Calculated properties

## wurtzite GaN (P63mc), Mn on Ga's site next to interstitial Be, charge +1, spin 5/2, about Cs symmetry, nucleus: Ga with 4 N at 1.91 to 1.96 Å, 3.18 Å from the atom with the most spin, mean of 2 alike
r2SCAN on HSE06 geometries results
remark: the isotropic part lacks core polarization; in a test radical the isotropic part was over 25% off the all-electron value
Fermi contact term for ⁶⁹Ga: 11.1 MHz
⁶⁹Ga anisotropic hyperfine parameter b (A∥ = a + 2b): 0.86 MHz